DFT results

compound	symmetry	system	theory	remark	ΔH_f (E_F = E_VBM + E_g/2) [eV]
ordered CuGa0.5Al0.5Se2	#121	nitrogen replacing selenium (NSe), in the growth that favours it most	r²SCAN with HSE06 band edges	further charges may be stable	2.22